Calculated properties

Q: What does HSE06 give for monoclinic HgPbSeS (space group Pm)?
A: The E_mix (ref. PbHgS₂ and PbHgSe₂, both P3m1) is 4.602 meV atom⁻¹.